First-principles data

- cubic Cd3Sb2P4 (space group P-43m): DFT (PBE) highest Γ-point phonon frequency of the simulation cell 248.4 1/cm
- L10 TiGa, (101) surface plane, 9.1 Å thick layer: DFT (PBEsol) work function Φ 4.40 eV
- monoclinic CoAl5 (space group P2/m): r2SCAN meta-GGA calculated band gap 0.00 eV
- orthorhombic TaNbP2 (space group Pmm2): MACE-MPA-0 (machine-learned potential) average volume per atom 15.5 A^3/atom
- Cd2PCl (space group R3m): r2SCAN meta-GGA lattice parameter along the a axis 4.320 Å, c-axis lattice parameter 20.80 Å, crystallographic density D_x 4.317 g/cm³, mean NN distance 2.537 Å, shortest interatomic distance 2.442 Å
- monoclinic Sc4AlInN6 (space group C2/m), (010) surface plane, 14.0 Å thick layer: r2SCAN meta-GGA calculated direct gap E_g,dir 0.932 eV
- tetragonal PtAu (space group P4/mmm), neutral V_Pt center, supercell size: 32 atoms: PW91 (remark: doubtful) near-Fermi-level density of states (DOS, window half-width ≈ 0.4 eV) 0.780 states/eV per atom
- cubic Sr2TiGeO6 (space group Fm-3m), N_O center, 1 of 24 replaced: DFT (PBEsol) total magnetic moment per cell 1 μB, largest atomic spin magnetic moment 0.407 μB
- rhombohedral CdSnAs2 (space group R-3m): optB88-vdW near-Fermi-level density of states (DOS, window half-width ≈ 0.2 eV) 0.649 states/eV per atom, average v_F 6.984 10⁵ m/s
- cubic ZrPtGe (space group F-43m): HSEsol calculated band gap 1.64 eV
- HfZr (space group R-3m), Sc substituting for Hf, 6.25% Sc: DFT (PBE) lattice parameter along the a axis 3.186 Å, c-axis lattice parameter 15.62 Å, average nearest-neighbor distance at the 12-coordinate dopant site 3.206 Å, change in average atomic volume -0.011 %
- α-Si3N4 (space group P31c), neutral V_Si center (site 2 of 2), supercell size: 28 atoms: DFT (PBE) total magnetic moment per cell 4 μB, largest atomic spin magnetic moment 0.318 μB